Calculated properties

We ran DFT-HSE06 on Li2CeBr4Cl2 (space group #12) and found that its theoretical energy gap is 2.62 eV.
We ran GW (G0W0 from r2SCAN) on PtSiS (space group #61) and found that its theoretical energy gap is 1.77 eV.